- RbYZnTe3 [Cmcm]: DFT-HSE06 net magnetic moment 0.00 μB/atom
- Zr21S8 [I4/m]: DFT-r2SCAN net magnetic moment 0.00 μB/atom
- HfTe [#129]: r²SCAN+rVV10 net magnetic moment 0.00 μB/atom
- Sc5As2S [#62]: DFT-r2SCAN net magnetic moment 0.00 μB/atom
- AuPd2Th2 [#127]: DFT-r2SCAN net magnetic moment 0.00 μB/atom
- Co2SbO6 [P-31m]: r²SCAN+rVV10 net magnetic moment 0.11 μB/atom
- potassium tetraperoxotantalate [#121]: DFT-HSE06 net magnetic moment 0.00 μB/atom
- 3R-silver ferrite: DFT-HSE06 net magnetic moment 1.25 μB/atom
- TaHoCa2O6 [#14]: DFT-HSE06 (remark: 4f moments left out) net magnetic moment 0.00 μB/atom
- Co2La3B2N3 [#139]: DFT-r2SCAN net magnetic moment 0.00 μB/atom
- In2RhNd [#63]: r²SCAN+rVV10 (remark: 4f moments left out) net magnetic moment 0.00 μB/atom
- sodium selenate [#70]: r²SCAN+rVV10 net magnetic moment 0.00 μB/atom
- Hg3TeSe2 [Imm2]: DFT-r2SCAN net magnetic moment 0.00 μB/atom
- Na2CdGe2Se6 [Cc]: HSE06+D3 net magnetic moment 0.00 μB/atom
- SiNF [#31]: r²SCAN+rVV10 net magnetic moment 0.00 μB/atom
- MnLu4S7 [#8]: DFT-r2SCAN net magnetic moment 0.00 μB/atom
- Mn15MgSr8Sb16 [#8]: r²SCAN+rVV10 net magnetic moment 0.12 μB/atom
- RhCa2 [#225]: r²SCAN+rVV10 net magnetic moment 0.00 μB/atom
- Ta2NbAlB8 [P6/mmm]: DFT-r2SCAN net magnetic moment 0.00 μB/atom
- Sr2Ir3O8 [R-3m]: DFT-HSE06 net magnetic moment 0.00 μB/atom
- Sb8O(NO3)(PO4)7 [Cm]: rev-vdW-DF2 net magnetic moment 0.00 μB/atom
- ZnIrZr2 [#225]: DFT-r2SCAN net magnetic moment 0.00 μB/atom
- Y3SiN2 [P63/mmc]: DFT-r2SCAN net magnetic moment 0.00 μB/atom
- Hg3S2F2 [#199]: r²SCAN+rVV10 net magnetic moment 0.00 μB/atom
- yttrium carbodiimide [#167]: DFT-r2SCAN net magnetic moment 0.00 μB/atom
- V5Cs2O13 [#107]: r²SCAN+U+rVV10 net magnetic moment 0.00 μB/atom
- Pt2Hf [#63]: DFT-r2SCAN net magnetic moment 0.00 μB/atom
- Sr3MgGa8(SeO3)16 [P1]: DFT-HSE06 net magnetic moment 0.00 μB/atom
- AlFe3Tb2 [#166]: DFT-r2SCAN (remark: 4f moments left out) net magnetic moment 0.00 μB/atom
- InTi [#123]: DFT-r2SCAN net magnetic moment 0.00 μB/atom
- Cd3Ba4Li2P6 [#63]: DFT-r2SCAN net magnetic moment 0.00 μB/atom
- Au8Ag7TlF32 [#97]: PBE0 net magnetic moment 0.00 μB/atom